Calculated properties

Compound, Space group, Method, ω_p [eV], rms electron group velocity at E_F [×10⁵ m/s], Product of resistivity and mean free path [×10⁻¹⁶ Ω m²], Minimum plasma energy ħω_p [eV], Largest intraband plasma frequency [eV], ρλ product along the best axis [×10⁻¹⁶ Ω m²]
lithium silver bromide (LiAg5Br8), I-4, r²SCAN+rVV10, 1.93, 2.44, 34.6, 1.22, 2.20, 26.6
intermetallic BaAu11Ga, C2/m, DFT-r2SCAN, 4.46, 7.74, 20.1, 4.03, 5.04, 16.0